Calculated properties

[r2SCAN] rhombohedral AgPd3Sb8 (R-3): principal component of the electric field gradient at the palladium site = -2.00 ×10²¹ V/m², asymmetry parameter η of the Pd EFG tensor = 0.17, magnitude of C_Q(Pd) = 31.8 MHz, highest NQR transition frequency for Pd = 9.50 MHz
[r2SCAN+rVV10] triclinic Bi2CaF12 (P-1): principal component of the electric field gradient at the calcium site = 1.35 ×10²¹ V/m², asymmetry parameter η of the Ca EFG tensor = 0.66, magnitude of C_Q(Ca) = 1.34 MHz, highest NQR transition frequency for Ca = 0.273 MHz, principal component of the electric field gradient at the bismuth site = 11.1 ×10²¹ V/m², asymmetry parameter η of the Bi EFG tensor = 0.20
[r2SCAN] monoclinic BiLaO3 (C2/c): principal component of the electric field gradient at the bismuth site = -54.5 ×10²¹ V/m², asymmetry parameter η of the Bi EFG tensor = 0.48, magnitude of C_Q(Bi) = 556 MHz, highest NQR transition frequency for Bi = 91.0 MHz
[r2SCAN+rVV10] monoclinic C8H4ClNO2Te (P21/c): principal component of the electric field gradient at the nitrogen site = -11.4 ×10²¹ V/m², asymmetry parameter η of the N EFG tensor = 0.23, magnitude of C_Q(N) = 5.64 MHz, highest NQR transition frequency for N = 4.55 MHz, principal component of the electric field gradient at the tellurium site = 81.6 ×10²¹ V/m², asymmetry parameter η of the Te EFG tensor = 0.70